We ran r²SCAN on molybdenum substituting for zinc (MoZn) in ordered inverse spinel SnZn2O4 [#91] (4a site, CN = 6 (O), d_avg = 2.13 Å) and found that its nearest-neighbour Mo–O distance, charge state +1 is 2.08 Å and its displacement of Mo from the lattice site in charge state +1 is 0.08 Å.
We ran HSE06 on interstitial Mo in rhombohedral BaTiO3 [R3m] and found that its nearest-neighbour Mo–O distance, charge state +2 is 2.03 Å, its nearest-neighbour Mo–O distance, charge state +1 is 2.05 Å and its nearest-neighbour Mo–O distance, charge state -1 is 2.06 Å.
When an interstitial molybdenum atom (Mo_i) in zircon-type ZrSiO4 is calculated with DD-RSH-CAM, the nearest-neighbour Mo–O distance, charge state +6 is 1.69 Å, the nearest-neighbour Mo–O distance, charge state +5 is 1.70 Å, the nearest-neighbour Mo–O distance, charge state +4 is 1.81 Å, the nearest-neighbour Mo–O distance, charge state +3 is 2.01 Å, the nearest-neighbour Mo–O distance, charge state +2 is 2.07 Å and the nearest-neighbour Mo–O distance, charge state +1 is 2.12 Å.